Calculated properties

[r2SCAN] BaLaSi2Zn2 (P-3m1, No. 164): c-axis resistivity scaling figure of merit (ρ0λ) = 80.65 10⁻¹⁶ Ω m²
[r2SCAN] Ru3CuAl2 (P3m1), on the lattice of Ag3CuAl2: c-axis resistivity scaling figure of merit (ρ0λ) = 34.47 10⁻¹⁶ Ω m²
[PBEsol] AuTi4Zn (P4/mmm, No. 123), on the lattice of Ti4NiZn: c-axis resistivity scaling figure of merit (ρ0λ) = 19.04 10⁻¹⁶ Ω m²
[r2SCAN] CuNiSn (P4/nmm): c-axis resistivity scaling figure of merit (ρ0λ) = 7.599 10⁻¹⁶ Ω m²
[PBEsol] AgAuPdSn2 (P3m1, No. 156): c-axis resistivity scaling figure of merit (ρ0λ) = 20.48 10⁻¹⁶ Ω m²
[PBEsol] Sc2Se (P63/mmc, No. 194): c-axis resistivity scaling figure of merit (ρ0λ) = 10.64 10⁻¹⁶ Ω m²
[PBEsol] Zr2Se (P63/mmc): c-axis resistivity scaling figure of merit (ρ0λ) = 41.14 10⁻¹⁶ Ω m²
[r2SCAN] Cu2ScSi2 (I4/mmm, No. 139): c-axis resistivity scaling figure of merit (ρ0λ) = 18.83 10⁻¹⁶ Ω m²